Computed values

Calculations on a loss peak (mostly the antisymmetric C-H stretch of CH3 bonded to Si) in the infrared difference spectrum (after less before, reacting groups only, field normal to the surface, 20 cm-1 line width) of the step SiH2CH3* → SiH* + CH4(g) (at two bonded surface atoms (Si-SiH2CH3 and Si-H)) on H/Si(110) (H-capped everywhere but the reacting site) (in-plane cell area of 1.3 nm²) with r²SCAN+rVV10 (remark: not checked against measurements; the product may have lower forms) yield an infrared intensity lost (per cell, as that of one line of the same height) of 1.4 km/mol.
With DFT (PBEsol), we obtain for the Br adatom on the (110) surface of Mo (molybdenum) [#229] (surface: vicinal (5 4 1̄), unreconstructed, step direction: [11̄1], terrace width: 11.5 Å, coverage: 1 Br per 8.1 Å of step, site: terrace center, Mo neighbors: 3 (terrace)) a height above the unrelaxed terrace of 1.99 Å and a shortest Br-Mo distance of 2.62 Å.
With HISS, we obtain for Pb replacing Ga (Pb_Ga) in beta-gallium oxide [#12] (Ga sublattice position coordinated by 6 O atoms, mean separation 2.00 Å, total spin magnetization 0 μB (charge state +1), 1 μB (charge state 0)) (remark: one charge is never the lowest (negative U); this method missed its lab check) a transition level above valence band (+1/0) of 4.18 eV and a transition level below conduction band (+1/0) of 1.21 eV.
Calculations on the vacancy–W complex (v_O–W_Hf) in monoclinic hafnium oxide (charge 0, spin 1, on the O site with 4 Hf at a mean 2.20 Å, about C1 symmetry, nucleus: Hf with 7 O at 2.04 to 2.27 Å, 3.33 Å from the atom with the most spin) with r²SCAN on HSE06 geometries yield a net spin on the atom (in its Voronoi cell) of 0.004 electrons.
With RPBE//rev-vdW-DF2, we obtain for *NH₃ → *NH₂ + *H on the Si/Ti-terminated Ti₅Si₃(0001) facet (remark: not checked against measurements; the program warned about an electronic state) a reaction energy (each species adsorbed separately) of -1.30 eV.
With HISS, we obtain for an O vacancy with added H near the interface of amorphous HfO2 on monolayer WS2 (1.1 Å into the amorphous HfO2 from interface 1) (remark: one site in one model; not checked against measurements) a binding energy (positive if bound) relative to a free H atom (charge +1 before and after) of 3.80 eV.
Calculations on a surface O atom (bonded to Si, and to Fe of the adsorbate; 0.3 Å below the adsorbate-free surface's top heavy atom) beside the adsorbed product of the step O-H* + Fe(iPr-amd)2 → O-Fe(iPr-amd)* + HiPr-amd (iPr-amd = N,N'-diisopropylacetamidinato) on α-cristobalite SiO₂ (101) with silanol number αOH = 4.9 nm⁻² (single silanols) (0.61 nm⁻² coverage) with r²SCAN ΔSCF on r²SCAN+rVV10 geometries (remark: its lab check passed, but had no case like this; the product may have lower forms) yield a core-level O 1s binding energy (from the vacuum level of the adsorbate-free surface, calibrated to one measured line) of 535.91 eV, a core-level O 1s binding-energy shift (relative to the substrate's own line) of -2.06 eV, an initial-state part of the O 1s shift (relative to the substrate's own line) of -1.42 eV and a final-state (screening) part of the O 1s shift (relative to the substrate's own line) of -0.64 eV.
With rev-vdW-DF2, we obtain for the band of the symmetric Si-C stretch of CH3 bonded to Si (mixed with the symmetric Si-O stretch of O bonded to two Si; the higher in wavenumber of 2 such; one mode per cell) at the reacting site after the step O-H* + SiMe3(NMe2) → O-SiMe3* + HNMe2 on Si0.5Ge0.5(100), with OH on each dimer's Si and H on its Ge, on alternate sides of the row (1.2 nm² cell) (remark: one random arrangement of the alloy; the product may have lower forms) a harmonic wavenumber of 639 cm-1.
Calculations on a missing La atom (v_La) in rhombohedral perovskite lanthanum aluminate (spin-polarized, total moment 3 μB at charge state 0 and 2 μB at charge state -1) with HSE06 hybrid DFT (remark: the spin is unsure; from an extrapolated curve; such values missed their lab check) yield a relaxation energy (charge 0, from the geometry of charge -1) of 1.01 eV and a Huang Rhys factor (charge 0, from the geometry of charge -1) of 31.
With r²SCAN+rVV10, we obtain for the reaction H* + H* → H2(g) (recombinative desorption) at facing atoms of two dimer rows (Ge-H and Ge-H) on H-terminated Ge(001)-(2×1) (A = 2.56 nm² per surface cell) (remark: not checked against measurements) a reaction energy (to the separated products) of 1.68 eV, a reaction energy (to the adsorbed products, before desorption) of 1.64 eV and a desorption energy of the gaseous product of 0.04 eV.
With rev-vdW-DF2, we obtain for the band of the wag of NH2 bonded to two Si (one mode per cell) at the reacting site after the step N-MoF5* + NH3 → N-MoF4(NH2)* + HF (earlier: MoF6 binds at N-H and loses F as HF; one surface proton had also moved) on (0001)-oriented β-Si₃N₄ with 6.0 NH₂ and 6.0 NH surface species per nm² (in-plane cell area of 1.5 nm²) (remark: not checked against measurements; the product may have lower forms) an infrared intensity (per cell, field normal to the surface) of 12 km/mol.
Calculations on a Zn atom (bonded to 4 O; 3.56 Å from the defect) at an O vacancy holding one H (charge -1; as H on metal; the missing O was bonded to 2 In and 2 Zn; nearest metals In at 1.4 Å, In at 2.3 Å, Zn at 2.4 Å, Zn at 3.1 Å and Zn at 3.1 Å) in amorphous phase of In-Ga-Zn-O with 2:1:3 cation stoichiometry with HSE06 on r²SCAN geometries (remark: such values missed their lab check; a learned potential made the glass; it may ionize in a larger cell; metals trap two of the electrons, and in HSE06 such forms are almost never as stable as charge +1; the sign means little, as η is near 1) yield a quadrupole coupling C_Q of ⁶⁷Zn of 21.5 MHz.